DFT results

Compound; Space group; Functional; Result
wollastonite-type calcium metagermanate; -; r2SCAN meta-GGA; "hole Fröhlich polaron binding energy 592 meV; large-polaron binding energy for electrons 134 meV"
Mn₅MgO₈; I4̄m2; r2SCAN+U; volume per atom 11.1 Å3/atom